rev-vdW-DF2 run on Rh(211)-adsorbed Rh(CF3C(O)CC(CF3)O)(CO)2 finished: shortest bond from adsorbate Rh to surface Rh = 2.65 Å, shortest bond from adsorbate C to surface Rh = 1.99 Å, shortest bond from adsorbate O to surface Rh = 2.10 Å, longest Rh-C bond length within the adsorbate = 2.05 Å, longest C-O bond length within the adsorbate = 1.27 Å, longest C-C bond length within the adsorbate = 1.55 Å